DFT results

We ran DD-RSH-CAM on an Ar_{i} center in orthorhombic Si2CN4 (Aea2, No. 41) and found that its d_NN(Ar–C) at q = 0 is 2.67 angstrom, its d_NN(Ar–C) at q = -2 is 2.81 angstrom and its d_NN(Ar–C) at q = -4 is 2.80 angstrom.